DFT results

| compound | symmetry | functional | remark | volume [Å³ per atom] |
|---|---|---|---|---|
| AlAs₂Ga₂P | P3m1 | GGA-PBE | - | 22.7 |
| Ba₃Mn₄O₁₂Sr | P3̄m1 | SevenNet-l3i5 (machine-learned potential) | not the ground state | 13.2 |
| sulvanite-type Cu₃S₄Ta | P4̄3m | GGA-PBEsol | - | 20.0 |
| GeHfN₈Si₄ | Pm | GFN1-xTB (tight binding) | - | 12.3 |
| ordered CdTe₀.₅Se₀.₅ | P4̄m2 | revPBE+D3(BJ) | - | 31.2 |
| NbO₈TiW₂ | Pmmm | rSCAN | - | 11.1 |
| Si₆V₂Zr | C222 | GGA-PBE | - | 14.2 |
| ordered MgI₁.₂₅Br₀.₇₅ | Cm | PET-OMAD-S+D3(BJ) (machine-learned potential) | - | 28.9 |
| AlAuSe₂ | Pmn2₁ | SevenNet-0+D3(BJ) (machine-learned potential) | - | 23.5 |
| BaSrTiSnO6 | F-43m | PBE+U | - | 13.7 |
| La₃LuO₆ | R3̄ | MACE-MPA-0 (machine-learned potential) | - | 17.3 |
| Cd₂MgO₅Zn₂ | Cm | SevenNet-0 (machine-learned potential) | - | 14.1 |